| Formula | System | Method | Remark | ¹⁷O C_Q [MHz] |
|---|---|---|---|---|
| low-density amorphous structure of InGaZnO4 at 4.75 grams per cubic centimetre | O atom (bonded to 3 In; 3.75 Å from the defect) at interstitial H (charge -1; as a hydroxyl; nearest metals Zn at 2.4 Å, In at 2.7 Å, In at 2.8 Å, Zn at 2.9 Å and In at 2.9 Å) | LAK on r²SCAN geometries | such values missed their lab check; a learned potential made the glass; metals trap two of the electrons, and in HSE06 such forms are almost never as stable as charge +1; includes a lasting rearrangement of the glass | 4.54 |